First-principles data

Crystal  Symmetry  Method  ΔHf [eV per atom]
CsMn2SbBr2  P-1, #2  DFT-r2SCAN  -1.02